Task: estimate the r2SCAN meta-GGA result for the (110) surface of ScPt2Al [Fm-3m].
Answer: surface energy σ 1.24 J m-2

Q: What does r2SCAN, against HSE06's band edges give for the H_{i} defect in AlBeHgCuTe4 [I-4]?
A: The depth of the donor charge transition level from the CBM is 1.07 eV, the deepest defect level measured from the nearest band edge is 0.75 eV, the energy of the defect's acceptor level (E_VBM = 0) is 0.75 eV and the formation energy of interstitial H⁺ with the Fermi level at the valence band maximum is 1.15 eV.

Task: estimate the r2SCAN+U result for KLiCa2Mn2V4P6O24 [P1].
Answer: bulk modulus K 98 GPa

Task: estimate the r2SCAN meta-GGA result for CoSnTe [Pbca] (slab: large).
Answer: ΔE_F* (r2SCAN) -0.20 eV